Calculations on the (10-11) surface of La3AgSiS7 [P63] with r²SCAN yield a surface energy of 0.7 J/m².

With r2SCAN+rVV10, we obtain for CsZnBr3 [C2/c] a density of 4.32 g/cm³, an energy above competing phases of 33 meV/atom and a cohesive energy of 2.83 eV/atom.

Calculations on ScMo2O6 [P42/mnm] with r²SCAN yield a magnetic moment of 0.3 μB per atom.

Calculations on ZrMoN (001) [P4/nmm] with PET-MAD, on structures that it relaxed and DFT didn't (remark: on (001), next to N and Zr) yield a barrier to splitting gaseous H2 by a learned potential, which relaxed the structures of 0.91 eV, a transition-state energy for splitting H2 by a learned potential, which relaxed the structures of 0.91 eV and an energy of H2's fragments side by side by a learned potential, which relaxed the structures of 0.85 eV.

Calculations on Sc2BiTe [Pbcm] with GGA-PBEsol yield a density of 6.88 g/cm³, an energy above competing phases of -11 meV/atom and a states at Fermi level of 0.55 per eV per atom.

Calculations on tetragonal Mo5Si3 (112) with GGA-PBEsol yield a surface energy of 2.7 J/m².

Calculations on ordered HgTe0.5S0.5 (10-10) [P3m1] with r2SCAN+rVV10 yield a surface energy of 0.2 J/m².

With r²SCAN, we obtain for Sc4HfN4 [I4/m] a volume of 13 Å³ per atom.